Computed values

With DFT (PBE), we obtain for SnSi7 (R3) (at 3 GPa) a calculated band gap of 0.00 eV.

Calculations on zinc-blende SiGe (F-43m) (+3.6% biaxial strain in the (110) plane, other dimensions held) with SCAN yield a calculated band gap of 0.57 eV. Measurements on Si0.5Ge0.5 (alloy, amorphous) find an optical gap of 1.43 eV (film, hydrogenated a-Si,Ge:H, about 50 at.% Ge, magnetron sputtered, Tauc plot).

With LDA+U, we obtain for ZnLiPO4 (I-4, #82) a calculated band gap of 4.25 eV.

With revPBE, we obtain for La2Pd4Ga3Al3 (P6/mmm) a calculated band gap of 0.00 eV.

With r2SCANh, we obtain for the niobium oxide Nb2O5 (Pmmn, #59) a calculated band gap of 3.36 eV. As measured, Nb2O5 (amorphous) has a band gap of 3.4 eV.

Calculations on Re2SSe3 (Cm, #8) with DFT-LDA yield a calculated band gap of 0.00 eV.

Calculations on the calcium copper hydride CaCuH3 (Pm-3m, #221) with DFT-LDA yield a calculated band gap of 0.00 eV.

Calculations on the scandium aluminum oxide ScAl3O6 (R-3, #148) with HSE03 yield a calculated band gap of 6.77 eV.

Calculations on TeMoO6 (P4/mbm, #127) with GLLB-SC yield a calculated band gap of 1.57 eV.

Calculations on Mo2S3Te (P3m1) (-4.5% biaxial strain in the (0001) plane, other dimensions held) with GLLB-SC yield a calculated band gap of 0.65 eV.

Calculations on SnSi3O8 (P3, #143) with PBE0@PBE yield a calculated band gap of 6.10 eV.

Calculations on the molybdenum platinum silicide MoPt2Si3 (Pmc2_1, #26) (-1.5% uniaxial strain parallel to [001]) with DFT (PBE) yield a calculated band gap of 0.00 eV.